Ruddlesden-Popper Ba$_2$SnO$_4$ by r²SCAN+rVV10 → magnetization M 0.00 μB per atom
triclinic NaBaP$_3$O$_9$·3H$_2$O (space group P-1, triclinic) by r²SCAN0 → magnetization M 0.00 μB per atom
Mg3Hf2Ni2 (space group Cmmm) by r2SCAN → magnetization M 0.00 μB per atom
tetragonal MgAl (space group I4$_1$/amd, tetragonal) by r2SCAN → magnetization M 0.00 μB per atom